Calculated properties

formula, symmetry, case, functional, result
Ta-Nb-W-Ru compound Ta5NbW3Ru3, Pm, "neutral Ru monovacancy (site 1 of 3), 24-atom supercell, referenced to the pure elements", PET-MAD-S 1.6 (machine-learned potential), defect formation enthalpy ΔH_f 2.97 eV
In2GaP2Sb, Imm2, "(010)-oriented surface, film thickness 12.5 Å", PBEsol, surface energy σ 0.69 J/m²